When monoclinic ordered Mg0.375Zn0.625Te (space group Pm, #6) is calculated with MACE-MPA-0+D3(BJ) (machine-learned potential), the lowest zone-center optical phonon frequency (negative if imaginary) is 33.66 cm⁻¹.
When GeCSi10 (space group Cm) (+2.25% shear strain between [010] and [001]) is calculated with GFN1-xTB (tight binding), the lowest zone-center optical phonon frequency (negative if imaginary) is 39.46 cm⁻¹.
We ran PBEsol on trigonal MgNi2O3 (space group P-3m1, #164) ((0001) in-plane biaxial strain of -1%) and found that its lowest zone-center optical phonon frequency (negative if imaginary) is 164.1 cm⁻¹.
We ran PET-OMat-S (machine-learned potential) on orthorhombic W2MoSi6 (space group C222, #21) ((001) in-plane biaxial strain of +2%) and found that its lowest zone-center optical phonon frequency (negative if imaginary) is 138.6 cm⁻¹.